PBEsol on HSE06 geometries run on monoclinic ZrO2 [P21/c], Ge on Zr's site next to Ta on Zr's site, charge 0, spin 1/2, about C1 symmetry, nucleus: Ge with 3 O at 1.84 to 1.86 Å, part of the defect and with the most spin (remark: this charge is never the stable one; the isotropic part lacks core polarization) finished: ⁷³Ge isotropic HF parameter a = -940 MHz, b(⁷³Ge) (hyperfine tensor with A∥ = a + 2b) = -12.8 MHz
r²SCAN molecular dynamics run on bare Si(100), with buckled dimers (p(2×2)), one impact of a neutral 5 eV F atom, incident along the normal, aimed at a point 0.1 Å from the highest Si atom, on a line that passes 0.10 Å from Si at the top and 1.82 Å from Si 1.4 Å below the top, slab at 0 K (remark: the total energy wasn't well conserved; one trajectory, not a mean) finished: maximum recoil energy of any Si target atom = 9.26 eV